Formula & Symmetry & System & Functional & Remark & Result \\
\hline
Ti$_7$Cr$_2$Ni$_9$ & P-3 & - & DFT (PBE) & - & lattice constant a 7.189 Å; lattice constant c 5.276 Å \\
VCl3 & R-3 & - & rSCAN & - & net moment 0.50 μB per atom \\
MoReS4 & P-6m2 & at 3 GPa & r2SCAN+rVV10 & doubtful & volume 17.1 Å³ per atom \\
Zr$_7$C$_3$N$_4$ & C2/m & (001) plane strained biaxially by +0.8% & MACE-MPA-0 (machine-learned potential) & - & energy relative to the unstrained cell 2.701 meV/atom; mean in-plane stress, positive in tension 4.255 GPa \\